First-principles data

TiCoGe, (10-10) film, around 10 Å in thickness, indices relative to the ordered structure's axes; DFT (LDA); vacuum work function 5.0 eV
MnSn (#191), (10-11) slab, thickness t = 7.4 Å; hybrid DFT (HSE06); vacuum work function 4.3 eV
HfMoSb4 (#8), (010) slab, thickness t = 9.0 Å; hybrid DFT (HSE06); vacuum work function 4.4 eV
NiGe, (10-10) film, about 10 Å thick, with Ru for the outermost Ni; DFT (PBEsol); vacuum work function 4.5 eV
CaAg3Ga3 (#11), (010) slab, thickness t = 6.5 Å; hybrid DFT (HSE06); vacuum work function 3.8 eV
NbMnIrAl (#216), (110) slab, thickness t = 8.6 Å; DFT (r2SCAN) (remark: doubtful); vacuum work function 4.5 eV
WSTe, As-on-Te substitution in a sheet, 1 out of 12; DFT (r2SCAN) (remark: doubtful); vacuum work function 5.3 eV
La2AgSi2 (#12), (010) slab, thickness t = 8.9 Å; DFT (PBEsol); vacuum work function 3.2 eV